When HfRh₃ on top of Ge(110) is calculated with r²SCAN, the interfacial energy γ is 0.22 J/m².

We ran r2SCAN+rVV10 on a BP(110) (F4̄3m)/GaBO₃(101̄1) (R3̄c) junction and found that its work of separation is 1.24 J/m², its minimum distance across the interface d_min is 1.46 Å and its interface dipole is 0.83 eV.

We ran a dielectric-dependent hybrid + SOC on the KSb0.25Ta0.75O3/LaSc0.5Al0.5O3 interface grown on KSb0.25Ta0.75O3(001) (remark: this method failed a lab check: barrier for electrons) and found that its conduction band offset of LaSc0.5Al0.5O3 with respect to KSb0.25Ta0.75O3 is 2.460 eV.

When crystalline Ag on amorphous HfO2 is calculated with r²SCAN (remark: a learned potential made the glass), the vacuum work function of the separated metal slab is 4.497 eV and the work of separation with slabs frozen at the interface geometry is 0.450 J/m².

When a HfZrO₄(110) (P1̄)/Ir(111) (Fm3̄m) junction is calculated with r2SCAN+rVV10 (remark: this method missed its lab check), the normal component of the film's electronic dielectric tensor is 4.84.

We ran r2SCAN with HSE06 band edges on TiSi on GaN(0001) (remark: this method failed its lab check) and found that its Schottky barrier to the conduction band is 0.45 eV and its Schottky barrier to the valence band is 2.70 eV.

We ran r²SCAN on TiCr₂ on top of Si(111) and found that its interfacial energy γ is 0.08 J/m².

When the W(110)/Ta₃N₅(110) interface is calculated with r2SCAN+rVV10 (remark: this method failed its lab check), the work of separation is 2.84 J/m², the work of adhesion (limited to the metal's work of cohesion) is 2.84 J/m² and the equilibrium wetting angle θeq is 106 °.

We ran HSE on Al-for-Si substitution at the graded interface of SiO₂ with (110)-oriented Si (incorporated dose: 1.59x10^14 at/cm2) (remark: a nearly equal site gives another shift; includes band bending; an idealized interface; this method failed its lab check) and found that its upward shift of the SiO₂ band edges relative to silicon caused by the dopant is 0.35 eV.

We ran r2SCAN+rVV10 on WSSe on MoSe2 and found that its binding energy Eb is 17.55 meV Å⁻², its separation between the two sheets is 3.542 Å and its interface dipole is -0.032 eV.

When the Si(110) (Fd3̄m)/GaAs(110) (F4̄3m) heterojunction is calculated with HSE (remark: this method missed its lab check), the conduction band offset of Si with respect to GaAs is -0.48 eV. Experiment gives the interface of Si with GaAs a conduction band offset of 0.19 eV (GaAs's edge is the higher, (110) face, amorphous Si on GaAs(110), photoemission).

We ran r2SCAN+rVV10 on a CaZn₂P₂(0001) (P3̄m1)/ZnWO₄(010) (P2/c) junction and found that its work of separation is 0.56 J/m², its minimum distance across the interface d_min is 2.17 Å and its interface dipole is 0.31 eV.

When I4/mmm Ba3In2O6(001) on P63/mmc MnTe(10-10) is calculated with r2SCAN+rVV10 with HSE06 band edges, the valence band offset of Ba₃In₂O₆ with respect to MnTe is 0.00 eV and the conduction band offset of Ba₃In₂O₆ with respect to MnTe is 1.05 eV.

When MoPd deposited on HfO₂ is calculated with r²SCAN (remark: a learned potential made the glass), the vacuum work function of the separated metal slab is 4.372 eV and the work of separation with slabs frozen at the interface geometry is 1.539 J/m².

We ran HSE06 + SOC on the GaSb/InSb₀.₄₃₇₅As₀.₅₆₂₅ interface grown on InAs(110) and found that its conduction band offset of InSb0.4375As0.5625 with respect to GaSb is -0.648 eV, its valence band offset of GaSb with respect to InSb0.4375As0.5625 is 0.115 eV, its calculated bandgap of GaSb is 0.619 eV and its calculated bandgap of InSb0.4375As0.5625 is 0.086 eV.

We ran r²SCAN on LaSi₂ on top of In₂AsP(001) and found that its interfacial energy γ is -0.58 J/m².